One impact of a neutral 25 eV Ar atom on clean MgO(100) (normal incidence, on a line 0.62 Å from O and 1.48 Å from Mg, both at the top, slab at 0 K, depth measured down from the highest host atom, negative above it) was studied in r2SCAN molecular dynamics (remark: the total energy wasn't well conserved; one trajectory, not a mean), where its total kinetic energy of the slab atoms after 84.4 fs equals 5.77 eV, its total kinetic energy of the slab atoms after 122.9 fs equals 9.83 eV, its total kinetic energy of the slab atoms after 136.2 fs equals 9.90 eV, its total kinetic energy of the slab atoms after 148.5 fs equals 8.91 eV, its total kinetic energy of the slab atoms after 172.2 fs equals 7.64 eV and its total kinetic energy of the slab atoms after 214.6 fs equals 6.86 eV.
Within r2SCAN molecular dynamics, one impact of a neutral 15 eV Ar atom on rearranged amorphous Al₂O₃ with F (polar angle 0°, aim offset 0.1 Å from the middle of the largest open gap between the top atoms, incoming line 0.39 Å from Al (1.4 Å below top) and 1.55 Å from O (0.9 Å below top), 0 K substrate, depths below the host's highest atom, negative above it) (remark: one trajectory, not a mean; a learned potential made the glass) is found to have a total kinetic energy of the slab atoms after 1.3 fs of 0.00 eV, a total kinetic energy of the slab atoms after 8.9 fs of 0.00 eV, a total kinetic energy of the slab atoms after 16.6 fs of 0.01 eV, a total kinetic energy of the slab atoms after 24.5 fs of 0.20 eV, a total kinetic energy of the slab atoms after 32.4 fs of 3.09 eV and a total kinetic energy of the slab atoms after 44.8 fs of 7.97 eV.
Within r2SCAN molecular dynamics, one impact of a neutral 15 eV Ar atom on Mo(110)-(2×1)-O, 0.5 ML O in threefold hollow sites (perpendicular incidence, impact site 0.1 Å from the centre of the largest hollow among the top atoms, path missing Mo (0.1 Å below the top) by 1.57 Å and Mo (0.1 Å below the top) by 1.60 Å, slab temperature 0 K, depth origin at the host's highest atom, increasing downward) (remark: one trajectory, not a mean) is found to have a total kinetic energy of the slab atoms after 57.1 fs of 6.79 eV, a total kinetic energy of the slab atoms after 78.1 fs of 4.30 eV, a total kinetic energy of the slab atoms after 96.1 fs of 3.60 eV, a total kinetic energy of the slab atoms after 111.1 fs of 3.51 eV, a total kinetic energy of the slab atoms after 126.1 fs of 2.88 eV and a total kinetic energy of the slab atoms after 141.1 fs of 3.08 eV.
One impact of a neutral 5 eV H atom on GaN(0001), with three Cl for every four top Ga atoms (incident along the normal, aimed at a point 0.1 Å from the highest Ga atom, on a line that passes 1.78 Å from Cl 1.8 Å above the top and 1.85 Å from Cl 1.8 Å above the top, slab at 0 K, depths below the host's highest atom, negative above it) was studied in r2SCAN molecular dynamics (remark: one trajectory, not a mean), where its total kinetic energy of the slab atoms after 11.8 fs equals 0.15 eV, its total kinetic energy of the slab atoms after 14.4 fs equals 0.36 eV, its total kinetic energy of the slab atoms after 18.7 fs equals 0.37 eV, its total kinetic energy of the slab atoms after 20.9 fs equals 0.36 eV, its total kinetic energy of the slab atoms after 23 fs equals 0.35 eV and its total kinetic energy of the slab atoms after 27.2 fs equals 0.32 eV.
One impact of a neutral 25 eV Ar atom on pristine Si(100) in the p(2×2) asymmetric-dimer structure (incident 75° off normal, on a line 1.56 Å from Si at the top and 1.55 Å from Si 0.7 Å below the top, slab at 0 K, depth measured down from the highest host atom, negative above it) was studied in r2SCAN molecular dynamics (remark: one trajectory, not a mean), where its total kinetic energy of the slab atoms after 36.7 fs equals 0.01 eV, its total kinetic energy of the slab atoms after 42.7 fs equals 0.05 eV, its total kinetic energy of the slab atoms after 52.7 fs equals 0.95 eV, its total kinetic energy of the slab atoms after 74.8 fs equals 3.41 eV, its total kinetic energy of the slab atoms after 108.2 fs equals 1.99 eV and its total kinetic energy of the slab atoms after 141.3 fs equals 2.50 eV.
Within r2SCAN molecular dynamics, one impact of a neutral 50 eV Ar atom on pristine Ge(100) in the p(2×2) asymmetric-dimer structure (perpendicular incidence, impact site 0.1 Å from the centre of the largest hollow among the top atoms, path missing Ge (1.6 Å below the top) by 1.88 Å and Ge (3.0 Å below the top) by 0.26 Å, slab temperature 0 K, depth origin at the host's highest atom, increasing downward) (remark: one trajectory, not a mean) is found to have a total kinetic energy of the slab atoms after 28.4 fs of 8.49 eV, a total kinetic energy of the slab atoms after 58.1 fs of 36.79 eV, a total kinetic energy of the slab atoms after 84.4 fs of 17.30 eV, a total kinetic energy of the slab atoms after 122.5 fs of 3.91 eV, a total kinetic energy of the slab atoms after 147.9 fs of 2.64 eV and a total kinetic energy of the slab atoms after 188.5 fs of 2.63 eV.
One impact of a neutral 15 eV Ar atom on restructured bare β-Si₃N₄(0001) surface (incident at 90° to the surface plane, undeflected path 1.78 Å from N and 0.46 Å from Si, respectively 0.8 and 1.9 Å beneath the highest host atom, depth positive below that atom, target temperature 0 K) was studied in r2SCAN molecular dynamics (remark: one trajectory, not a mean), where its total kinetic energy of the slab atoms after 177.8 fs equals 3.07 eV.
One impact of a neutral 25 eV F atom on MoS₂ in the monolayer limit (incidence along the surface normal, impact parameters of 1.44 Å and 1.89 Å with respect to two first-layer S atoms, surface temperature 0 K, depth counted downward from the top host atom) was studied in r2SCAN molecular dynamics (remark: one trajectory, not a mean), where its total kinetic energy of the slab atoms after 25.6 fs equals 2.47 eV, its total kinetic energy of the slab atoms after 34.8 fs equals 3.31 eV, its total kinetic energy of the slab atoms after 45.3 fs equals 4.31 eV, its total kinetic energy of the slab atoms after 60.6 fs equals 3.22 eV, its total kinetic energy of the slab atoms after 70.8 fs equals 2.89 eV and its total kinetic energy of the slab atoms after 112.2 fs equals 5.79 eV.
Within r2SCAN molecular dynamics, one impact of a neutral 25 eV Ar atom on amorphous InGaZnO₄ with no surface termination (polar angle 0°, aim offset 0.1 Å from the middle of the largest open gap between the top atoms, incoming line 1.13 Å from O (1.8 Å below top) and 1.83 Å from Zn (2.4 Å below top), 0 K substrate, depths below the host's highest atom, negative above it) (remark: the total energy wasn't well conserved; one trajectory, not a mean; a learned potential made the glass) is found to have a total kinetic energy of the slab atoms after 1.2 fs of 0.00 eV, a total kinetic energy of the slab atoms after 7.1 fs of 0.00 eV, a total kinetic energy of the slab atoms after 13.1 fs of 0.05 eV, a total kinetic energy of the slab atoms after 19.4 fs of 1.15 eV, a total kinetic energy of the slab atoms after 26.6 fs of 5.38 eV and a total kinetic energy of the slab atoms after 34.2 fs of 7.22 eV.
One impact of a neutral 15 eV Ar atom on free sheet of graphene (incident along the normal, on a line that passes 1.10 Å from C at the top and 1.11 Å from C at the top, slab at 0 K, depths below the host's highest atom, negative above it) was studied in r2SCAN molecular dynamics (remark: one trajectory, not a mean), where its total kinetic energy of the slab atoms after 1.3 fs equals 0.00 eV, its total kinetic energy of the slab atoms after 9 fs equals 0.00 eV, its total kinetic energy of the slab atoms after 16.9 fs equals 0.15 eV, its total kinetic energy of the slab atoms after 27.2 fs equals 3.00 eV, its total kinetic energy of the slab atoms after 29.7 fs equals 4.29 eV and its total kinetic energy of the slab atoms after 63.5 fs equals 6.89 eV.
Within r2SCAN molecular dynamics, one impact of a neutral 5 eV Cl atom on bare W(110) slab (θ = 0° from the surface normal, impact parameter b = 0.87 Å (W, top layer) and 0.84 Å (W, depth 2.1 Å), T_slab = 0 K, depth = 0 at the topmost host atom, negative above) (remark: the total energy wasn't well conserved; one trajectory, not a mean) is found to have a total kinetic energy of the slab atoms after 57.5 fs of 2.16 eV, a total kinetic energy of the slab atoms after 68.4 fs of 1.54 eV, a total kinetic energy of the slab atoms after 193.3 fs of 2.11 eV, a total kinetic energy of the slab atoms after 318.4 fs of 1.63 eV, a total kinetic energy of the slab atoms after 466.5 fs of 1.38 eV and a total kinetic energy of the slab atoms after 699.8 fs of 1.35 eV.
One impact of a neutral 5 eV H atom on WS₂ in the monolayer limit (normally incident, impact parameters 0.49 Å (S, at the top) and 1.42 Å (W, 1.6 Å below the top), 0 K, depth zero at the highest host atom, positive inward, negative outward) was studied in r2SCAN molecular dynamics (remark: one trajectory, not a mean), where its total kinetic energy of the slab atoms after 75.2 fs equals 0.05 eV.